Ge2ZrTiO6 in P4/mmm by r2SCAN (remark: doubtful) => hole mass (harmonic mean over directions) 1.569 m_e
ordered Al0.2Ga0.8As in I-4 by GFN1-xTB (tight binding) => volume 23.5 Å³/atom
Fe4TeSO12 in Cmmm by PBEsol => energy of formation -1.12 eV/atom
HgZn2SSe2 in Imm2 by MACE-MPA-0 (machine-learned potential) => bulk modulus 54 GPa
SnSi3CGe3 in Pmm2 by r2SCAN => energy of formation 0.26 eV/atom
ordered WSe1.25Te0.75 in Cm, under biaxial strain of +2.4% in the (100) plane, other dimensions fixed by PBE+D3(BJ) => calculated band gap 0.71 eV
CaZnO2 in P-6m2 by r2SCAN => elastic constant C13 70.98 GPa, elastic constant C33 222.9 GPa, elastic constant C44 66.89 GPa
Al4P3As in Amm2, on the lattice of Ga4P3As by HSE06@PBE => calculated smallest direct gap 2.173 eV